{"formula": "Ni at the Σ3 (111)[1-10] symmetric tilt grain boundary (coherent twin) in fcc Rh", "case": "substituting for Rh, 5.33 solute atoms per nm²", "xc": "DFT (r2SCAN)", "remark": "the functionals differ on the solute's moment", "magnetic moment of the Ni solute [Bohr magnetons]": 0.90}